According to LAK on r2SCAN geometries, an In atom (bonded to 6 O; to 5 O without the defect; 2.91 Å from the defect) at an O vacancy (charge +2; the missing O was bonded to 2 In and 1 Zn; nearest metals In at 2.3 Å, Zn at 2.6 Å, Zn at 2.8 Å, In at 2.9 Å and Zn at 3.2 Å) in amorphous mixed oxide of indium, gallium and zinc in the atomic proportions 2:1:2 (remark: such values missed their lab check, which had only other elements; a learned potential made the glass) has a ¹¹⁵In nuclear quadrupole coupling constant (C_Q) of 334 MHz.